Si$_{3}$N$_{4}$ on the polar planes of Al$_{0.25}$Ga$_{0.75}$N, N atom (bonded to 1 Si at 1.84 Å, 1 Al at 1.91 Å and 2 Ga at 1.98 to 2.06 Å; 5.1 Å from the defect's centre; 0.7 Å into the Al0.25Ga0.75N from the interface at the N face (000-1) of Al0.25Ga0.75N) at an N vacancy (charge +2; spin moment 1 μB; 1.8 Å into the amorphous Si3N4 from the interface at the N face (000-1) of Al0.25Ga0.75N) in a stack by PBEsol ΔSCF on HSE06 geometries (remark: atoms' shifts narrowly missed their lab check; one small model of the interface) → ΔE$_{B}$(N 1s), final-state component, referred to the average line inside the Al$_{0.25}$Ga$_{0.75}$N in the defect-free structure 0.03 eV
AlN(0001) surface with 3/4 of the topmost Al atoms terminated by NH$_{2}$ and the remaining 1/4 by NH$_{3}$, surface N atom (bonded to 3 H and Al; donating 2 H bonds to N, donating an H bond to O; 0.1 Å below the adsorbate-free surface's top heavy atom) beside reacted hexafluoroacetylacetone (enol) (split into C5HF6O2 (with no bond to the surface) and H (on N)), coverage 1.00 per nm² by r2SCAN ΔSCF on r2SCAN+rVV10 geometries (remark: its lab check passed, but had no case like this; the slab has an unscreened polarization field; other products may be lower) → final-state (screening) contribution to the N 1s binding energy shift from the substrate line 1.13 eV